Hf₂Si₂O₅N₂ with an amorphous structure, one Ar atom, at one cell's bottleneck, in a ring of 1 Hf, 5 Si, 4 N and 2 O atoms, centred 2.06 Å from the nearest atom of the undisturbed glass, closest contact Ar to O 2.43 Å, at the transition state by r²SCAN+rVV10 (remark: a learned potential made the glass) => argon partial charge from Bader analysis -0.04 e, maximum displacement d_max of any glass atom 0.38 Å, strain energy stored in the glass 1.06 eV
OsAl (space group Pm3̄m, No. 221), argon trapped by the osmium vacancy, 8 Al and 6 Os around the argon atom by r²SCAN => net Bader charge of argon -0.28 e, QTAIM atomic basin volume of Ar 15.5 Å^3
MgSiO₃ with an amorphous structure, one Ar atom, static, min.-energy site, 1 cell, d(center–nearest atom) = 2.56 Å in pristine glass, min. contact d(Ar···Mg) = 2.56 Å by r²SCAN+rVV10 (remark: a learned potential made the glass; bonds of the glass change) => argon partial charge from Bader analysis -0.02 e, maximum displacement d_max of any glass atom 0.69 Å, strain energy stored in the glass 0.10 eV
Al (space group Fm-3m), Ar migration by the interstitial mechanism, at rest Ar takes a site of Al and pushes that atom out, at the highest saddle for diffusion in three dimensions, Ar next to 7 Al, host Al displaced off the lattice sites by r²SCAN => net Bader charge of argon -0.46 e, QTAIM atomic basin volume of Ar 17.4 Å^3
one additional Ar atom incorporated in an amorphous Ta₂N matrix, in one cell, at the most stable site, with nearby atoms N 2.71, N 2.72, Ta 2.74, N 2.81, Ta 2.82, Ta 2.86, N 2.92, N 2.97, Ta 3.17, Ta 3.30, Ta 3.38, Ta 3.47 Å away by r²SCAN (remark: a learned potential made the glass) => Bader effective charge of Ar -0.13 e, rough estimate of the partial volume of argon 25.1 Å^3, max. host atom displacement (N moves most) 1.45 Å
IrSi (space group Pnma, No. 62), Ar diffusing interstitially, on the way Ar takes a site of Si and pushes that atom out, at the highest saddle for diffusion in three dimensions, Ar next to 5 Ir and 4 Si, host Si/Ir displaced off the lattice sites by r²SCAN => net Bader charge of argon -0.10 e, QTAIM atomic basin volume of Ar 14.6 Å^3
TaN (space group P6̄m2, No. 187), argon trapped by the nitrogen vacancy, 6 Ta and 8 N around the argon atom by r²SCAN => net Bader charge of argon -0.58 e, QTAIM atomic basin volume of Ar 12.2 Å^3
Ti (space group P6₃/mmc, No. 194), vacancy-trapped argon, Ar coordinated by 12 Ti by r²SCAN => net Bader charge of argon -0.38 e, QTAIM atomic basin volume of Ar 18.3 Å^3
AuAl₂ (space group Fm3̄m, No. 225), interstitial Ar (Arᵢ), Ar at its preferred site, with 8 Al and 6 Au in its coordination shell by r²SCAN => net Bader charge of argon -0.31 e, QTAIM atomic basin volume of Ar 15.3 Å^3
ZrSiO₄ with an amorphous structure, one Ar atom, static, min.-energy site, 1 cell, d(center–nearest atom) = 1.95 Å in pristine glass, min. contact d(Ar···O) = 2.77 Å by r²SCAN+rVV10 (remark: a learned potential made the glass; bonds of the glass change) => argon partial charge from Bader analysis -0.01 e, maximum displacement d_max of any glass atom 1.65 Å, strain energy stored in the glass 0.34 eV, residual strain energy after gas removal 0.24 eV